r2SCAN run on Ga-doped a-Ti₀.₅₀(Si,Ge)0.50/Si₀.₅Ge₀.₅ contact (sample 1, dopant on Ge site 3 in plane 4, with 2 Ge and 2 Si neighbors) finished: change in volume relative to the undoped structure = -0.392 Å^3, residual energy following removal of the dopant impurity = 0.00067 eV, magnitude of the residual volume change after removing the dopant = 0.12 Å^3
r2SCAN run on As-doped a-Ti₀.₃₃(Si,Ge)0.67/Si₀.₅Ge₀.₅ contact (sample 3, dopant on Ge site 3 in plane 3, with 3 Ge and 1 Si neighbors) finished: change in volume relative to the undoped structure = 0.135 Å^3, residual energy following removal of the dopant impurity = 0.00074 eV, magnitude of the residual volume change after removing the dopant = 0.23 Å^3